GGA-PBEsol predicts that the (001) surface of Rh (Fm-3m) (17.0 Å film) has a work function of 5.20 eV. In experiments on Rh (fcc, Fm-3m), the work function is 4.8 eV (photoelectric).